Calculated properties

Compound  Symmetry  Theory  Result
TiW$_3$CN$_3$  Amm2, orthorhombic  DFT (PBEsol)  bulk modulus B$_0$ 378 GPa
KTlInTaSe$_4$  I222, orthorhombic  TM  calculated E$_g$ 1.65 eV
BaSr$_2$Al$_2$MoO$_9$  P$\bar{3}$m1, trigonal  r2SCAN+D3(BJ)-ATM  static dielectric constant κ 27.5
SrPtSO$_6$  P312, trigonal  DFT (PBEsol)  E$_{form}$ -1.44 eV/atom